Calculations on triclinic NaAgHgSiSeTe3 (space group P1, no. 1) with PBEsol yield a lowest zone-centre optic mode frequency (negative when imaginary) of 26.11 cm⁻¹.
With HSE06, we obtain for tetragonal Ti2Ag (space group I4/mmm, no. 139) (under uniaxial strain of -1.5% in the [001] direction, other dimensions fixed) a lowest zone-centre optic mode frequency (negative when imaginary) of 135.2 cm⁻¹.